Simulation summary

| Formula | Symmetry | Theory | Result |
|---|---|---|---|
| Mn3Fe | No. 71 | r2SCAN meta-GGA | Drude plasma frequency 2.95 eV; square root of the mean-square Fermi velocity 2.35 ×10⁵ m/s; figure of merit ρ0λ 15.1 ×10⁻¹⁶ Ω m²; minimum plasma frequency 2.53 eV; ωp,max 3.62 eV; ρλ product along the best axis 10.8 ×10⁻¹⁶ Ω m² |
| VCoIrAl | No. 216 | r2SCAN meta-GGA | spectral position of the reflectivity minimum 400 nm; reflectivity at the dip 56 % |